According to N12, Al5P2AsSb2 (R3m) (R3m order with 29% unlike pairs) has a calculated band gap of 0.52 eV.

According to SCAN+rVV10, In2TeSe (Fmmm) (-2.25% biaxial strain in the (010) plane) has a calculated band gap of 0.00 eV.